Calculations on ordered KMgSb0.5P0.5 (P4mm) (1:1 superlattice) with DFT-HSE06 yield a computed band gap of 1.82 eV.